Calculated properties

clean Mo(110), reaction C6H6 → C6H5* + H* (by C-H scission), A = 1.12 nm² per cell
functional: RPBE//r2SCAN+rVV10
remark: not checked against measurements
reaction energy from the separated reactants to the adsorbed products: -0.86 eV

clean Ru(0001), reaction C6H13S* + H2 → HexSH + H* at a full inhibitor layer of hexanethiol (bound by HexSH → C6H13S* + ½ H2; 5.7 per nm²), A = 1.57 nm² per cell
functional: rev-vdW-DF2//r2SCAN+rVV10
remark: r2SCAN+rVV10 missed its lab check on layers' densities and losses
reaction energy from the separated reactants to the adsorbed products: 0.85 eV
reaction energy between isolated reactants and isolated products: 2.04 eV
reaction energy from the separated reactants to the separated products, with the surface annealed: 1.91 eV
energy of desorption of the volatile product: 1.19 eV